Simulation summary

compound & space group & system & functional & result \\
\hline
Hg1 In4 Se9 Zn2 & C2 & (10-3) face & r2SCAN+rVV10 & E_surf 0.57 J/m^2 \\
YBiIrSe5 & C2/m & - & r2SCAN+rVV10 & volume 23.5 A^3/atom \\
B2 Ru5 & P-6m2 & - & r²SCAN & density ρ 10.81 g/cm³; E_compound − E_competing phases 39 meV/atom; cohesion energy 6.43 eV/atom; density of states at the Fermi energy 0.47 per eV per atom \\
Pd1 S3 Si1 & Pmma & - & rev-vdW-DF2 & volume 20.6 A^3/atom \\